MoO(NH2)Cl2* decomposition to MoO(NH)Cl2* + H* over Mo/N-terminated β-Mo2N(001)
functional: harmonic transition-state theory on r2SCAN+rVV10//rev-vdW-DF2
remark: the same calculation in rev-vdW-DF2 missed its lab check on barriers
log10(k1/s⁻¹), forward step, T = 200 °C: -0.4
log10(k1/s⁻¹), forward step, T = 300 °C: 2.0
log10(k1/s⁻¹), forward step, T = 400 °C: 3.7
log10 of the backward rate constant in site⁻¹ s⁻¹ at 300 °C and unit coverages: 1.6

an adlayer of atomic I on Si-terminated PtSi(011) (axes b < a < c), 1.58 nm² cell
functional: RPBE//rev-vdW-DF2
remark: not checked against measurements
adlayer formation energy per adsorbate at 0.6/nm², with gas-phase I2 as the reference state: -1.32 eV
adlayer formation energy per adsorbate at 2.5/nm², with gas-phase I2 as the reference state: -1.31 eV
adlayer formation energy per adsorbate at 3.8/nm², with gas-phase I2 as the reference state: -1.30 eV
adlayer formation energy per adsorbate at 5.1/nm², with gas-phase I2 as the reference state: -1.27 eV
adlayer formation energy per adsorbate at 5.7/nm², with gas-phase I2 as the reference state: -1.06 eV
adlayer formation energy per adsorbate at 6.3/nm², with gas-phase I2 as the reference state: -0.90 eV

ZnHf5Sb3 (space group No. 193), at the r2SCAN equilibrium geometry
functional: HSE06 + Boltzmann transport with a constant mean free path
remark: the same calculation in r2SCAN missed its lab check
295 K ordinary Hall coeff. (low field, B along a, − for electrons, + for holes): 6.17 ×10⁻¹⁰ m³/C
initial slope dρ_H/dB of the ordinary Hall resistivity at 295 K for B ∥ c (negative if electron-like): -14.5 ×10⁻¹⁰ m³/C
direction-averaged ordinary low-field Hall coefficient RH at 295 K (negative for electrons): -0.731 ×10⁻¹⁰ m³/C

iridium thermal ALD on the Ir(211) surface by alternating Ir(CH2CHCH2)3 and CH3OH pulses, doses: 10 Pa for 2 s then 100 Pa for 10 s, with 5 s purges
functional: a mean-field microkinetic model on optB88-vdW//rev-vdW-DF2 (worse than guessing on published processes)
remark: this model missed its lab check; every site acts as a step edge in the model; the precursor already loosens a ligand as it lands; the model has no sink for the precursor's carbon, so any that stays limits growth; no growth of Ir, with solid C favoured; that may be false, as this functional puts deposition too far uphill; a gap in growth may be false, as a full layer can jam in the model
net per-cycle Ir growth at 200 °C: 0.00 atoms/nm²

the (31-43) twin boundary in hcp Ru
functional: RPBE
remark: not checked against measurements
work of separation: 3.96 J/m^2

4H-SiC (space group P63mc), Mg on Si's site, 4H polytype, charge +1, spin 3/2, on the quasi-cubic site of Si, about C3v symmetry, nucleus: Si with 4 C at 1.86 to 1.88 Å, 1.86 Å from the atom with the most spin, mean of 6 alike
functional: r2SCAN on HSE06 geometries
remark: the isotropic part lacks core polarization
²⁹Si isotropic hyperfine coupling constant: 8.81 MHz
anisotropic ²⁹Si hyperfine constant b (A∥ = a + 2b): -0.40 MHz

dissociation step SiI2OCH(CH3)2(a) → CH3CH(CH3)O(a) + SiI2(a) on the Si-terminated C49-TiSi2(021) slab (bulk cell with a < c < b)
functional: harmonic transition-state theory on optB88-vdW//rev-vdW-DF2
remark: the same calculation in rev-vdW-DF2 missed its lab check on barriers; an adsorbate has partly split
log10 of the backward rate constant in site⁻¹ s⁻¹ at 300 °C and unit coverages: 5.0

third intermediate in the aqueous cleavage of the Si-O bond of Si(CH3)(OH)2-OSi(OH)3 (a cluster model of a low-k organosilicate) by HF with H3O⁺, 3 further explicit waters, etchant at 1 mol/L, its parts already together, associative path; at this point: adduct
functional: B3LYP-D4/C-PCM
Si–O_LG distance (LG: leaving group): 2.029 Å
interatomic distance between Si and F in the new bond: 1.695 Å
bond angle between the newly attached and departing groups: 173 degrees